Calculated properties

When Y2InHf2N5 (space group R-3m) is calculated with DFT (PBE), the conduction-band effective mass is 0.23 m_e.